Simulation summary

HISS predicts that near-interface P vacancy in a pseudomorphic In0.5Ga0.5P/GaAs(001) heterostructure (6.3 Å into In0.5Ga0.5P from interface 1, local environment 2 Ga + 2 In) (remark: one site in one model; shallow levels aren't counted; includes a wider rearrangement of the stack) has an equilibrium charge state with E_F = E_VBM of GaAs of 1 e and a stable charge state at the CBM of GaAs of -3 e.
TASK gives an oxygen vacancy with H added, close to the interface between Al2O3 and Ga-terminated GaAs(001) (0.1 Å into the amorphous Al2O3 from interface 1, the upper cation-terminated (001) face of GaAs against Al2O3) (remark: one site in one model; shallow levels aren't counted; includes a wider rearrangement of the stack; its depth differs with its charge) an equilibrium charge state with E_F = E_VBM of GaAs of 3 e and a stable charge state at the CBM of GaAs of -1 e.